Simulation summary

| formula | space group | method | E_f [eV per atom] | experimental value |
|---|---|---|---|---|
| Ca4H5(NH)(NH2) | No. 8 | r2SCAN | -0.68 | - |
| Ca2GdO3 | No. 164 | r2SCAN | -3.11 | - |
| KSc(C2O4)2·4H2O | No. 88 | r2SCAN | -1.47 | - |
| Pt5InSi | P4/mmm | r2SCAN | -0.60 | - |
| Sr3VO4N | No. 14 | r2SCAN | -2.71 | - |
| CsTi2As2O | No. 123 | r2SCAN | -1.55 | - |
| K2Si2O5 | P21/c | r2SCAN | -2.72 | K2Si2O5 (monoclinic, Cc): formation enthalpy -2508.7 kJ/mol (298 K) |
| CaBe11Se12 | No. 162 | r2SCANh | -0.50 | - |
| ZnAl2SnSb4 | I-4 | r2SCAN+rVV10 | -0.16 | - |
| CsHf12In3Bi3 | No. 38 | r2SCAN+rVV10 | -0.19 | - |
| V2O5·3H2O | No. 1 | r2SCAN+rVV10 | -1.67 | - |
| GeSi2O6 | No. 5 | r2SCAN | -2.59 | - |
| Sc2ON | No. 123 | r2SCAN | -2.74 | - |
| Sr3La5Al4Hf4O24 | No. 146 | r2SCAN | -3.57 | - |
| ordered Cu3Se1.5S0.5 | No. 35 | r2SCAN | -0.21 | - |
| Ni2Pd4GaSi5 | No. 4 | r2SCAN | -0.51 | - |